DFT results

According to optB88-vdW//r2SCAN+rVV10, the reaction OH* + FC6H4NH2 → C6H5FN* + H2O on non-crystalline SiO2 with 4.1 surface OH groups per square nanometer (in-plane cell area 1.45 nm²) (remark: r2SCAN+rVV10 missed its lab check on barriers; one patch of a glass that a learned potential made; the slab has a lower form) has an activation barrier (from the adsorbed state) of 1.69 eV and a transition-state energy (relative to the separated reactants) of 0.35 eV.
At the ωB97M-V//r2SCAN+rVV10 level, the reaction SiH4(g) + H* → SiH3* + H2(g) (exchange with a surface group; the molecule's Si atom gives one of its own H atoms to the leaving group, and takes the surface's) at a surface Si atom on hydrogen-terminated Si(111) surface (in-plane supercell area 1.15 nm²) (remark: not checked against measurements) shows an activation barrier (from the adsorbed state) of 2.52 eV, a transition-state energy (relative to the separated reactants) of 2.34 eV, a reverse barrier (from the adsorbed products) of 2.51 eV and an overall barrier (largest rise from any state to a later one, desorption included) of 2.52 eV.